First-principles data

The reaction HfCl3* + F* + SiCl4(g) → HfCl4* + SiFCl3(g) at a top Hf atom (originally bonded to 5 F and 1 O) on amorphous-phase HfO2, θ(F) = 6.7 nm⁻² (in-plane supercell area: 1.19 nm2) was studied in RPBE//r²SCAN+rVV10 (remark: not checked against measurements; a state may be metastable; one patch of a glass that a learned potential made; the surface is metastable, as it has a lower form), where its reaction energy ΔE for taking up the ligand equals -0.21 eV. Within GGA-PBEsol, the band of the Ge-H stretch of GeH bonded to three Si (one mode per cell) at the reacting site after the step AsH3(g) → AsH2* + H* (at the two atoms of one dimer (bare Si and bare Ge)) on clean Si(001)-2×1 (2.4 nm² cell) (remark: not checked against measurements; the product may have lower forms; rough, from few k-points) is found to have a per-cell infrared absorption intensity summed over x and y in the surface plane of 38 km/mol.